oxygen on Re(0001) by BEEF-vdW (Quantum ESPRESSO, free layers: 2, k points: 12, layers: 4) -> O adsorption energy at 1/4 ML coverage -3.53 eV, differential O adsorption energy from 1/4 to 1/2 ML -3.41 eV, E_ads(O) from 1/2 to 1 ML -3.00 eV, ν⊥(O) at 1/4 ML 518 cm⁻¹
oxygen on a monolayer of Re on Ru on Pt(111) at +1.5% strain by r²SCAN (VASP, free layers: 2, layers: 4) -> O adsorption energy at 1/4 ML coverage -3.86 eV, differential O adsorption energy from 1/4 to 1/2 ML -3.72 eV
oxygen adsorbed on Cu(111) strained by +5% by PET-MAD (a learned potential) -> O adsorption energy at 1/4 ML coverage -2.94 eV, differential O adsorption energy from 1/4 to 1/2 ML -1.82 eV, E_ads(O) from 1/2 to 1 ML -0.109 eV, ν⊥(O) at 1/4 ML 411 cm⁻¹
oxygen adsorbed on Ru(0001) strained by +2% by BEEF-vdW (VASP) -> O adsorption energy at 1/4 ML coverage -2.75 eV, differential O adsorption energy from 1/4 to 1/2 ML -2.17 eV, adsorption-induced work-function shift ΔΦ at θ = 1/4 ML 0.33 eV, ν⊥(O) at 1/4 ML 444 cm⁻¹
oxygen adsorbed on Pd(111) strained by +5% by PET-MAD (a learned potential, free layers: 1, layers: 3) -> O adsorption energy at 1/4 ML coverage -2.55 eV, differential O adsorption energy from 1/4 to 1/2 ML -2.02 eV, E_ads(O) from 1/2 to 1 ML -0.868 eV, ν⊥(O) at 1/4 ML 393 cm⁻¹
oxygen on a monolayer of Re on W on Ta(110) at -4.8% strain by BEEF-vdW (Quantum ESPRESSO) -> O adsorption energy at 1/4 ML coverage -3.31 eV, differential O adsorption energy from 1/4 to 1/2 ML -3.13 eV, E_ads(O) from 1/2 to 1 ML -2.64 eV, adsorption-induced work-function shift ΔΦ at θ = 1/4 ML 0.32 eV, ν⊥(O) at 1/4 ML 490 cm⁻¹
O adsorbed on monolayer Ru on Rh(111) by r²SCAN (VASP, four layers) -> O adsorption energy at 1/4 ML coverage -3.02 eV, differential O adsorption energy from 1/4 to 1/2 ML -2.50 eV, adsorption-induced work-function shift ΔΦ at θ = 1/4 ML 0.15 eV, ν⊥(O) at 1/4 ML 503 cm⁻¹
O_ads on Fe/V(110) capped with one monolayer of Al by PET-MAD (a learned potential) -> O adsorption energy at 1/4 ML coverage -5.54 eV, differential O adsorption energy from 1/4 to 1/2 ML -5.34 eV, E_ads(O) from 1/2 to 1 ML -5.48 eV, ν⊥(O) at 1/4 ML 476 cm⁻¹
O/Ti(1 ML)/Ir(111) (ε = +4%) by the mean of r²SCAN and BEEF-vdW -> O adsorption energy at 1/4 ML coverage -6.60 eV, adsorption-induced work-function shift ΔΦ at θ = 1/4 ML 0.20 eV, energy change ΔE for reversing the order of the top two layers beneath an oxygen adlayer 1.1 eV per atom
oxygen on Ir(111) at +6.5% strain by PET-MAD (a learned potential) -> O adsorption energy at 1/4 ML coverage -3.52 eV, differential O adsorption energy from 1/4 to 1/2 ML -2.56 eV, E_ads(O) from 1/2 to 1 ML -1.75 eV, ν⊥(O) at 1/4 ML 383 cm⁻¹
O/Co(1 ML)/Os(0001) (ε = -4.8%) by BEEF-vdW (Quantum ESPRESSO) -> O adsorption energy at 1/4 ML coverage -2.85 eV, differential O adsorption energy from 1/4 to 1/2 ML -1.93 eV, E_ads(O) from 1/2 to 1 ML -1.29 eV, adsorption-induced work-function shift ΔΦ at θ = 1/4 ML 0.80 eV
O/Nb(110) by HSE06 (VASP, free layers: 2, layers: 4) -> O adsorption energy at 1/4 ML coverage -4.95 eV, adsorption-induced work-function shift ΔΦ at θ = 1/4 ML -0.29 eV